At the r2SCAN meta-GGA level, BaSc2As2O in P4/mmm shows an electrons per atom (filled shells, As 4p) of 4.3, a band centre from the Fermi level (filled shells, As 4p) of -2.24 eV, an electrons per atom (filled shells, O 2p) of 5.0 and a band centre from the Fermi level (filled shells, O 2p) of -5.36 eV.

According to r²SCAN+rVV10, C12H12Ho2N2O16 in P-1 has an electrons per atom (filled shells, C 2p) of 2.2, a band centre from the valence band top (filled shells, C 2p) of -5.60 eV, an electrons per atom (filled shells, O 2p) of 4.7 and a band centre from the valence band top (filled shells, O 2p) of -3.27 eV.

According to r²SCAN+rVV10, PdMo(NH3)4O4 in I41/amd has an electrons per atom (filled shells, Pd 4d) of 8.7, a band centre from the valence band top (filled shells, Pd 4d) of -1.01 eV, an electrons per atom (filled shells, Mo 4d) of 3.5, a band centre from the valence band top (filled shells, Mo 4d) of -3.97 eV, an electrons per atom (filled shells, O 2p) of 4.8 and a band centre from the valence band top (filled shells, O 2p) of -2.36 eV.

At the r2SCAN meta-GGA level, CsLaW2O8 (cesium lanthanum double tungstate) in C2/c shows an electrons per atom (filled shells, Cs 5p) of 5.9, a band centre from the valence band top (filled shells, Cs 5p) of -5.57 eV, an electrons per atom (filled shells, La 5d) of 1.1, a band centre from the valence band top (filled shells, La 5d) of -2.54 eV, an electrons per atom (filled shells, La 4f) of 0.2 and a band centre from the valence band top (filled shells, La 4f) of -1.57 eV.

At the r2SCAN meta-GGA level, LaCu6Zn6 in Immm shows an electrons per atom (filled shells, La 5d) of 3.0, a band centre from the Fermi level (filled shells, La 5d) of -2.38 eV, an electrons per atom (filled shells, La 4f) of 0.2, a band centre from the Fermi level (filled shells, La 4f) of -2.23 eV, an electrons per atom (filled shells, Cu 3d) of 9.8 and a band centre from the Fermi level (filled shells, Cu 3d) of -3.19 eV.

At the r²SCAN+rVV10 level, Ba3CmSe7 in Imm2 shows an electrons per atom (filled shells, Ba 5p) of 6.0, a band centre from the Fermi level (filled shells, Ba 5p) of -12.25 eV, an electrons per atom (filled shells, Cm 6d) of 2.0, an electrons per atom (filled shells, Cm 5f) of 7.1, a band centre from the Fermi level (filled shells, Cm 5f) of -2.44 eV and an electrons per atom (filled shells, Se 4p) of 4.8.

According to r2SCAN meta-GGA, Au2ZnGa in P4/mmm has an electrons per atom (filled shells, Au 5d) of 9.7, a band centre from the Fermi level (filled shells, Au 5d) of -5.07 eV, an electrons per atom (filled shells, Zn 3d) of 10, a band centre from the Fermi level (filled shells, Zn 3d) of -7.94 eV, an electrons per atom (filled shells, Ga 4s) of 1.5 and a band centre from the Fermi level (filled shells, Ga 4s) of -6.09 eV.

According to r²SCAN+rVV10, KCaI3 (potassium calcium iodide) in Cmcm has an electrons per atom (filled shells, K 3p) of 6.0, a band centre from the valence band top (filled shells, K 3p) of -12.75 eV, an electrons per atom (filled shells, I 5p) of 5.7 and a band centre from the valence band top (filled shells, I 5p) of -1.19 eV.

According to r2SCAN meta-GGA, MgMo2O7 (magnesium dimolybdate) in P21 has an electrons per atom (filled shells, Mo 4d) of 3.4, a band centre from the valence band top (filled shells, Mo 4d) of -3.56 eV, an electrons per atom (filled shells, O 2p) of 4.8 and a band centre from the valence band top (filled shells, O 2p) of -1.93 eV.

According to r2SCAN meta-GGA, MnZn2 in I41/amd has an electrons per atom (filled shells, Mn 3d) of 5.9, a band centre from the Fermi level (filled shells, Mn 3d) of -2.73 eV, an electrons per atom (filled shells, Zn 3d) of 10 and a band centre from the Fermi level (filled shells, Zn 3d) of -7.65 eV.

According to r²SCAN+rVV10, C9H14F5PSe in P-1 has an electrons per atom (filled shells, Se 4p) of 4.6, a band centre from the valence band top (filled shells, Se 4p) of -0.77 eV, an electrons per atom (filled shells, F 2p) of 5.1 and a band centre from the valence band top (filled shells, F 2p) of -6.82 eV.

According to r2SCAN meta-GGA, NaBiCd2O4 in I-4m2 has an electrons per atom (filled shells, O 2p) of 5.2 and a band centre from the valence band top (filled shells, O 2p) of -3.35 eV.

At the r2SCAN meta-GGA level, NiPd5As4 in C2/m shows an electrons per atom (filled shells, As 4p) of 3.4 and a band centre from the Fermi level (filled shells, As 4p) of -4.25 eV.

At the r2SCAN meta-GGA level, PtGaO2 in R-3m shows an electrons per atom (filled shells, Pt 5d) of 8.7, a band centre from the Fermi level (filled shells, Pt 5d) of -2.85 eV, an electrons per atom (filled shells, Ga 4s) of 0.5, a band centre from the Fermi level (filled shells, Ga 4s) of -8.55 eV, an electrons per atom (filled shells, Ga 4p) of 0.7 and a band centre from the Fermi level (filled shells, Ga 4p) of -6.64 eV.

According to r2SCAN meta-GGA, HfTi2PtN in P4/mmm has an electrons per atom (filled shells, N 2p) of 4.1 and a band centre from the Fermi level (filled shells, N 2p) of -5.60 eV.

According to r2SCAN meta-GGA, ThRuSi3 in I4mm has an electrons per atom (filled shells, Si 3p) of 2.6 and a band centre from the Fermi level (filled shells, Si 3p) of -3.88 eV.

According to r2SCAN meta-GGA, LiYb2OsO6 in P21/c has an electrons per atom (filled shells, Yb 5d) of 1.1, a band centre from the valence band top (filled shells, Yb 5d) of -4.33 eV, an electrons per atom (filled shells, Yb 4f) of 13.2, a band centre from the valence band top (filled shells, Yb 4f) of -1.68 eV, an electrons per atom (filled shells, Os 5d) of 5.2 and a band centre from the valence band top (filled shells, Os 5d) of -4.75 eV.

At the r2SCAN meta-GGA level, LaIrPdP2 in P4/nmm shows an electrons per atom (filled shells, La 5d) of 2.2, a band centre from the Fermi level (filled shells, La 5d) of -3.15 eV, an electrons per atom (filled shells, La 4f) of 0.2, a band centre from the Fermi level (filled shells, La 4f) of -2.11 eV, an electrons per atom (filled shells, Ir 5d) of 7.9 and a band centre from the Fermi level (filled shells, Ir 5d) of -3.71 eV.

At the r2SCAN meta-GGA level, Ba2NiRhIn4 in Amm2 shows an electrons per atom (filled shells, Ba 5p) of 5.9, a band centre from the Fermi level (filled shells, Ba 5p) of -13.77 eV, an electrons per atom (filled shells, Ni 3d) of 9.0, a band centre from the Fermi level (filled shells, Ni 3d) of -1.41 eV, an electrons per atom (filled shells, Rh 4d) of 8.6 and a band centre from the Fermi level (filled shells, Rh 4d) of -1.92 eV.

According to r2SCAN meta-GGA, ScHf2Pd4Ge4 in Immm has an electrons per atom (filled shells, Ge 4s) of 1.3, a band centre from the Fermi level (filled shells, Ge 4s) of -9.44 eV, an electrons per atom (filled shells, Ge 4p) of 3.1 and a band centre from the Fermi level (filled shells, Ge 4p) of -3.62 eV.

At the r2SCAN meta-GGA level, Cr5MnRh6 in Cmmm shows an electrons per atom (filled shells, Cr 3d) of 4.9, a band centre from the Fermi level (filled shells, Cr 3d) of -1.99 eV, an electrons per atom (filled shells, Mn 3d) of 5.5, a band centre from the Fermi level (filled shells, Mn 3d) of -2.92 eV, an electrons per atom (filled shells, Rh 4d) of 8.3 and a band centre from the Fermi level (filled shells, Rh 4d) of -2.81 eV.

At the r2SCAN meta-GGA level, YZr5 in Cm shows an electrons per atom (filled shells, Y 4d) of 2.3, a band centre from the Fermi level (filled shells, Y 4d) of -1.31 eV, an electrons per atom (filled shells, Zr 4d) of 3.0 and a band centre from the Fermi level (filled shells, Zr 4d) of -1.35 eV.

At the r2SCAN meta-GGA level, La3Rh2Si4 in C2/m shows an electrons per atom (filled shells, La 5d) of 2.1, a band centre from the Fermi level (filled shells, La 5d) of -2.40 eV, an electrons per atom (filled shells, La 4f) of 0.2, a band centre from the Fermi level (filled shells, La 4f) of -1.72 eV, an electrons per atom (filled shells, Rh 4d) of 8.4 and a band centre from the Fermi level (filled shells, Rh 4d) of -2.64 eV.

At the r²SCAN+rVV10 level, C14H16N2O2 in C2/c shows an electrons per atom (filled shells, C 2p) of 2.7, a band centre from the valence band top (filled shells, C 2p) of -5.33 eV, an electrons per atom (filled shells, H 1s) of 0.6, a band centre from the valence band top (filled shells, H 1s) of -6.37 eV, an electrons per atom (filled shells, O 2p) of 4.2 and a band centre from the valence band top (filled shells, O 2p) of -5.32 eV.

At the r2SCAN meta-GGA level, Ti2Fe4Ga3 in P-3m1 shows an electrons per atom (filled shells, Ti 3d) of 3.0, a band centre from the Fermi level (filled shells, Ti 3d) of -1.77 eV, an electrons per atom (filled shells, Fe 3d) of 6.9, a band centre from the Fermi level (filled shells, Fe 3d) of -1.94 eV, an electrons per atom (filled shells, Ga 4s) of 1.1 and a band centre from the Fermi level (filled shells, Ga 4s) of -7.40 eV.

At the r2SCAN meta-GGA level, Dy2Cu2In in P4/mbm shows an electrons per atom (filled shells, Dy 5d) of 2.3, a band centre from the Fermi level (filled shells, Dy 5d) of -2.17 eV, an electrons per atom (filled shells, Cu 3d) of 9.7, a band centre from the Fermi level (filled shells, Cu 3d) of -3.40 eV, an electrons per atom (filled shells, In 5s) of 1.2 and a band centre from the Fermi level (filled shells, In 5s) of -5.78 eV.

At the r2SCAN meta-GGA level, Li2GeTeO6 in R3 shows an electrons per atom (filled shells, Te 5p) of 1.3, a band centre from the valence band top (filled shells, Te 5p) of -4.78 eV, an electrons per atom (filled shells, O 2p) of 5.0 and a band centre from the valence band top (filled shells, O 2p) of -1.96 eV.

At the r2SCAN meta-GGA level, Hf3MoC4 in R-3m shows an electrons per atom (filled shells, Hf 5d) of 2.8, an electrons per atom (filled shells, Mo 4d) of 4.8, an electrons per atom (filled shells, C 2p) of 3.3 and a band centre from the Fermi level (filled shells, C 2p) of -3.68 eV.

According to r²SCAN+rVV10, Rb4CePm3S8 in R-3m has an electrons per atom (filled shells, S 3p) of 4.9 and a band centre from the valence band top (filled shells, S 3p) of -3.11 eV.

According to r2SCAN meta-GGA, NdRu2P2 in I4/mmm has an electrons per atom (filled shells, Nd 5d) of 2.2, a band centre from the Fermi level (filled shells, Nd 5d) of -3.10 eV, an electrons per atom (filled shells, Ru 4d) of 7.4, a band centre from the Fermi level (filled shells, Ru 4d) of -3.27 eV, an electrons per atom (filled shells, P 3p) of 3.4 and a band centre from the Fermi level (filled shells, P 3p) of -5.10 eV.

At the r2SCAN meta-GGA level, K3LiPd2O6 in C2/m shows an electrons per atom (filled shells, K 3p) of 5.9, a band centre from the valence band top (filled shells, K 3p) of -12.97 eV, an electrons per atom (filled shells, Pd 4d) of 7.9, a band centre from the valence band top (filled shells, Pd 4d) of -3.47 eV, an electrons per atom (filled shells, O 2p) of 5.0 and a band centre from the valence band top (filled shells, O 2p) of -2.40 eV.

According to r²SCAN+rVV10, C10H14B2CdCl4N2O4 in P-1 has an electrons per atom (filled shells, B 2p) of 1.3, a band centre from the valence band top (filled shells, B 2p) of -5.41 eV, an electrons per atom (filled shells, C 2p) of 2.8, a band centre from the valence band top (filled shells, C 2p) of -5.19 eV, an electrons per atom (filled shells, O 2p) of 4.9 and a band centre from the valence band top (filled shells, O 2p) of -4.54 eV.